Calculated properties

When the (100) surface of PtSnTe (Pca21) (6.5 Å film) is calculated with r2SCAN+SOC, the electronic DOS in a window of about ±0.2 eV centered on the Fermi energy is 0.229 states/eV per atom.
We ran LDA on the (010) surface of In4AsSb3 (C2/m) (8.3 Å film) and found that its electronic DOS in a window of about ±0.2 eV centered on the Fermi energy is 0.552 states/eV per atom.
We ran PBEsol on a (010)-oriented Sc6O5 surface (C2/m, no. 12) (4.7 Å thick film) and found that its electronic DOS in a window of about ±0.2 eV centered on the Fermi energy is 0.717 states/eV per atom.
When SmB2C2 (P4/mbm, no. 127) is calculated with HSE06, the electronic DOS in a window of about ±0.2 eV centered on the Fermi energy is 0.343 states/eV per atom, the spin polarization near EF is 80.10 % and the largest atomic spin magnetic moment is 5.417 μ_B.